First-principles data

## tetragonal Sc-Zr-Co compound Sc$_{2}$ZrCo$_{3}$ [P4/mmm, tetragonal], (1 0 1) surface plane, 11.8 Å thick
HSEsol results
work function Φ: 3.54 eV

## Hf2Se3Te [C2/m], neutral O interstitial, 24-atom cell
DFT-PBEsol results
density of states within about 0.4 eV of the Fermi energy: 0.114 states/eV per atom

## tetragonal Pt$_{10}$Mn$_{2}$AsP [I4/mmm, tetragonal]
DFT (LDA) results
B$_{0}$: 250 GPa

## monoclinic InClBr$_{2}$ [C2, monoclinic], neutral Cl-on-Br antisite (ClBr) (site 1 of 2), 32 atoms per supercell
RS-DDH results
calculated maximum gap around the Fermi energy: 4.837 eV
calculated HOMO-LUMO energy gap ΔE$_{HL}$: 4.837 eV

## orthorhombic Hf-Zr-Ru compound Hf$_{5}$ZrRu$_{6}$ [Cmmm, orthorhombic], (0 1 0) surface plane, 13.6 Å thick
PET-OMat-S (machine-learned potential) results
surface energy per unit area: 2.17 J/m2

## trigonal rubidium yttrium scandium sulfide (Rb$_{2}$YScS$_{4}$) [P-3m1, trigonal], (11-20) surface plane, 7.8 Å thick
r²SCAN+D3(BJ)-ATM results
electron affinity: 2.13 eV

## rhombohedral Co-Ni-Sn compound CoNi$_{2}$Sn$_{4}$ [R-3m, rhombohedral]
DFT (LDA) results
density of states within about 0.4 eV of the Fermi energy: 0.583 states/eV per atom

## monoclinic Mo$_{2}$Si$_{3}$C$_{5}$ [Cm, monoclinic]
DFT-HSE06 results
density of states within about 0.4 eV of the Fermi energy: 0.188 states/eV per atom

## Nb3WC4 [R-3m], Ta substituting for W, 1 in 4
DFT-PBEsol results
energy of substitution: -1.65 eV

## Hf4AgPd3Cu4 [I4mm]
MACE-MPA-0 (machine-learned potential) results
modulus of rigidity (Hill average): 55.00 GPa
VRH-averaged elastic modulus E: 145.6 GPa
frequency of the highest optical mode at Γ in the computed cell: 161.9 cm-1
alloy formation enthalpy from the P4/mmm parent compounds HfPdCu and HfAgCu: -6.320 meV atom⁻¹
Poisson's ratio (Voigt–Reuss–Hill average): 0.324
polycrystalline longitudinal elastic wave velocity v$_{l}$: 4.248 km s⁻¹

## monoclinic molybdenum vanadium telluride (MoVTe$_{4}$) [Cm, monoclinic]
rVV10 results
formation energy per atom: -0.21 eV/atom

## ReO3-type tungsten trioxide, Au-for-W substitution (AuW), 1/8 substitution
MS-B86bl results
remark: doubtful: it includes the strain energy of another functional's geometry
energy of substitution: 11.26 eV